DFT results

Compound & Case & Method & N–H bond distance prior to dissociation [Å] \\
\hline
InN(0001)-(2×2):H with N adatoms & reaction H* → H(g) (desorption of a radical) at a surface N adatom, periodic surface cell, 1.30 nm² & r2SCAN+rVV10 & 1.02 \\